Simulation summary

compound & symmetry & case & theory & remark & result \\
\hline
hydroxylated monoclinic ZrO2(001), with 7.5 bridging OH per nm² & - & C atom (in C3H9Si; bonded to 3 H and Si; one of 3 alike) of the adsorbed product of the step O-H* + SiMe3(NMe2) → O-SiMe3* + HNMe2, coverage 0.93 per nm² & HSE06 ΔSCF on r2SCAN+rVV10 geometries & its lab check passed, but had no case like this; the product may have lower forms & core-level C 1s binding energy (from the vacuum level of the adsorbate-free surface, calibrated to one measured line) 288.98 eV \\
the aqueous cleavage of the Si-N bond of Si(NH2)F2-N(SiH3)2 (a cluster model of silicon nitride) by F⁻ with NH4⁺ & - & 3 further explicit waters, etchant at 1 mol/L, its parts already together, associative path & LC-ωPBE-D3(BJ)/SMD//B3LYP-D4 & this method missed its lab check; the change with temperature is unreliable; probably overstates the barrier, as another protonated group would leave first; counts from a minimum that may not be reached; ωB97M-V's Si-N barriers are far below those from measured etch rates & log10 of the Eyring rate per bond in s⁻¹ (80 °C, 1 mol/L of preassociated etchant) 5.8 \\
polar o-HfO₂ with 12.5% of the cations replaced by Sc and 3.12% of the O sites left vacant as compensation & - & (111) film at +2% biaxial strain, one quasi-random Hf28Sc4O62 cell, uniform polarization reversal with oxygen crossing the cation planes, through Pbcm & r2SCAN+rVV10 & not checked against measurements & switching barrier 160.1 meV per formula unit; energy of the reversed state relative to the start, with the dopants left in place 1.5 meV per formula unit; spontaneous polarization (half the charge switched along c) 67.6 μC/cm²; spontaneous polarization (normal to the film) 38.3 μC/cm² \\
stibnite S₃Sb₂ & - & Bi_S defect, on the 4c site with 3 Sb neighbours at a mean 2.75 Å & HSE & spin-orbit coupling matters here, and is left out; a lower state may be missing; not checked against measurements & transition level above valence band (+3/+1) 0.69 eV; transition level below conduction band (+3/+1) 1.15 eV; transition level above valence band (+1/-1) 1.10 eV; transition level below conduction band (+1/-1) 0.73 eV \\
a-SiO₂ with 4.1 surface OH sites per nm² & - & band of the bend of CH bonded to two C and Hf (the 5th highest in wavenumber of 6 such; 2 modes per cell) at the reacting site before the step O-H* + (O)2Hf(C5H5)(NMe2)* → (O)3Hf(C5H5)* + HNMe2 (earlier: HfCp(NMe2)3 binds at O-H and loses NMe2 as HNMe2, then the grafted group loses NMe2 as HNMe2 to another O-H), 1.5 nm² cell & GGA-PBEsol & not checked against measurements; one small patch, and a learned potential made the glass & infrared intensity (per cell, field normal to the surface) 5.4 km/mol \\
O₄SiZr & I4₁/amd & V_O defect, net spin 0 μB at charge 0 and 1 μB at charge -1 & DD-r2SCAN & such values missed their lab check & emission width at 0 K (hole capture at charge -1) 0.54 eV \\
SiH₃Cl(ads) → SiH₃(ads) + Cl(ads) on Si-terminated NbSi₂(101̄2), N(CH₃)₂-precovered at 3.9 nm⁻² & - & 1.53 nm² cell & optB88-vdW//rev-vdW-DF2 & the same calculation in rev-vdW-DF2 missed its lab check on clean surfaces' barriers; the surface itself rearranges; the layer rearranges into a higher form than its reference, and a lower one may exist; only an estimate, as no saddle converged & reverse activation barrier from the separately adsorbed products 1.16 eV \\
clean Pd(111) single-crystal surface & - & ordered monolayer of the amine C18H39N (R-NH2 → RNH2*, R = octadecyl), 4.36 molecules per nm², 2 per cell & optB88-vdW on rev-vdW-DF2 geometries & this kind of calculation missed its lab check; r2SCAN+rVV10's magnetism here may be an artefact; such changes were mostly too negative; noisy by about 0.05 eV & change in work function on coating -2.97 eV \\
diamond cubic Si & Fd-3m & In on Si's site next to interstitial Fe, net spin 4 μB at charge +1 and 3 μB at charge 0 & r²SCAN & one charge would lose its carrier to a band & mass-weighted displacement ΔQ between the charge states (+1/0) 1.16 amu^½ Å; largest displacement of an atom between the charge states (+1/0) 0.08 Å \\
SrZrO₃ (perovskite, 8 f.u. cell, 1 Ta in place of Zr, 1 N in place of O) & - & lowest arrangement found, stress-free, space group P1, pseudocubic axes a ≤ b ≤ c, single domain at 0 K and fixed strain & GGA-PBEsol & not checked against measurements; the cell is polar, so this may be a frozen ferroelectric's response & permittivity between fields of ±1 MV/cm (along a) 43.3; polarization induced by 1 MV/cm (along a, in the stiffer sense) 3.72 μC/cm²; energy density stored at 1 MV/cm (along a, in the stiffer sense) 1.85 J/cm³; polarization induced by 1 MV/cm (along a, in the softer sense) 3.77 μC/cm²; energy density stored at 1 MV/cm (along a, in the softer sense) 1.88 J/cm³ \\
gaseous MoO & - & name: molybdenum monoxide & binary-encounter-Bethe (BEB) theory on G0W0 levels//ωB97X-D3(BJ) & not checked against measurements & total electron-impact ionization cross section at 8 eV 0.0570 Å²; total electron-impact ionization cross section at 10 eV 0.605 Å²; total electron-impact ionization cross section at 12 eV 1.29 Å²; total electron-impact ionization cross section at 15 eV 2.54 Å²; total electron-impact ionization cross section at 20 eV 4.24 Å²; total electron-impact ionization cross section at 30 eV 6.15 Å² \\
N₅Ta₄ & I4/m & Sb_Ta defect, rich limits set by the pure elements or spontaneous vacancies, ignoring other compounds & optB86b-vdW on r2SCAN geometries & not checked against measurements & solution energy (Ta-rich, Sb from bulk Sb) 6.70 eV; solution energy (N-rich, Sb from bulk Sb) 4.15 eV \\